First-principles data

compound; symmetry; case; functional; result
BS; P-3m1, #164; same cell size and shape as BSe; r²SCAN+D3(BJ); softest optical mode frequency at q = 0 (negative if unstable) 203.7 cm^-1
Zn5S4Te; I-4m2; -; HSE06 hybrid DFT; "theoretical minimum direct band gap 2.139 eV; hole effective mass (harmonic mean over directions) 0.467 mₑ"